First-principles data

LiNbO3-type LiTaO₃, +1.12% shear, axes [0001] and [112̄0] | LAK | electron band mass 1.01 m₀
Li₂HgGeS₂Se₂ in Fmm2, no. 42, +2% equibiaxial strain in (001), other strain components zero | WC | electron band mass 0.16 m₀
SiSSe in P21/c | rev-vdW-DF2 | electron band mass 0.84 m₀
MgScAlHfO₆ in R3, no. 146, in the MgAlGaHfO₆ lattice | DFT (PBEsol) | electron band mass 1.75 m₀
C₁₀H₂F₄O₂S in P1̄, no. 2 | DFT-LDA | electron band mass 1.08 m₀
LuF₃ in P6₃/mmc, no. 194 | HSE06 hybrid DFT | electron band mass 0.45 m₀
PtF₄ in I4₁md, no. 109 | DFT (PBEsol) (remark: doubtful: the cell's symmetry or starting geometry may have kept it from a lower structure) | electron band mass 3.91 m₀
PbZrO3 in R-3, +0.5% uniaxial strain along [0001] | r2SCAN meta-GGA | electron band mass 0.99 m₀